DFT results

SrAuTeF (P4/nmm) by PBEsol+D3 (remark: doubtful: the cell is unstable against strain in DFT) => elastic constant C44 8.81 GPa, Poisson's ratio (Hill average) 0.398, longitudinal speed of sound in a polycrystal 3.156 km/s, transverse speed of sound in a polycrystal 1.300 km/s, elastic Debye temperature 158.8 K
Pt₄Cu₃AgSb₈ (P3̄m1) by MACE-MPA-0 (machine-learned potential) => elastic constant C44 21.90 GPa, Poisson's ratio (Hill average) 0.360, longitudinal speed of sound in a polycrystal 3.478 km/s, transverse speed of sound in a polycrystal 1.628 km/s, elastic Debye temperature 196.4 K